DFT results

Task: estimate the GGA-PBEsol result for the (100) face of BaZnIn3 (space group I4mm) (film thickness 9.4 Å).
Answer: surface energy σ 0.7 J m-2

Task: estimate the HSE result for NbNiAl2 (space group I-4m2) (remark: doubtful: it includes the strain energy of another functional's geometry).
Answer: heat of formation -0.3 eV per atom

Task: estimate the HISS result for a neutral V_Hf center (site 2 of 4) in Hf7C3 (space group R-3m) (supercell size: 30 atoms).
Answer: average DOS within approximately ±0.4 eV of the Fermi level 0.449 states/eV per atom

Task: estimate the r²SCAN result for the (100) face of SrRu2GeAs (space group I4mm) (film thickness 4.2 Å).
Answer: mean NN distance 2.553 Å, distance between the top and bottom atomic planes of the slab 2.627 Å and shortest nearest-neighbor distance 2.421 Å